Calculated properties

- diffusion of the O interstitial or interstitialcy along the Σ5 (210)[001] symmetric tilt grain boundary in rock-salt TiN: RPBE (remark: not checked against measurements) defect formation energy at the boundary minus that of the same defect in bulk TiN -5.00 eV